Simulation summary

1. the reactant complex of the gas-phase oxidative addition RhCl3 + N2H4 → Rh(NH2)2Cl3, singlet: ωB97X-D3(BJ) length of the N-N bond cleaved in the reaction 1.42 Å, MBO(N–N), bond broken by the reaction 1.08, Rh–N bond length (shorter bond formed by the reaction) 1.94 Å, Mayer bond order of the shorter Rh-N bond formed in the reaction 0.82, rhodium–nitrogen distance of the longer bond formed during the reaction 2.80 Å, bond order from Mayer analysis of the longer Rh–N bond formed on going from reactants to products 0.12